reduced-density amorphous InGaZnO4 (ρ = 5.24 g cm⁻³), O atom (bonded to 2 Ga and 1 Zn; 3.33 Å from the defect) at an O vacancy holding one H (charge +1; as H on metal; the missing O was bonded to 1 In, 1 Ga and 1 Zn; nearest metals In at 2.1 Å, Zn at 2.4 Å, Ga at 3.3 Å, In at 3.5 Å and Zn at 3.7 Å)
functional: DFT (r2SCAN)
remark: such values missed their lab check; a learned potential made the glass; includes a lasting rearrangement of the glass
¹⁷O QCC (C_Q): 5.19 MHz
EFG asymmetry parameter η: 0.88